Computed values

Within r2SCAN, a neutral nitrogen monovacancy in tetragonal Sc2TiZnN (space group No. 123) (30-atom supercell) is found to have a density of states within about 0.4 eV of the Fermi energy of 0.612 states/eV per atom.